crystal & space group & method & remark & barrier for electrons from GaAs by HSE06 [eV] & limiting barrier from GaAs by HSE06 at the most stable face [eV] \\
\hline
Sc$_{2}$TiO$_{5}$ (10$\bar{1}$) & C2/c & band alignment (HSE06, as a correction to r²SCAN) & about 0.9 eV less on a face of like energy & 1.10 & 1.10 \\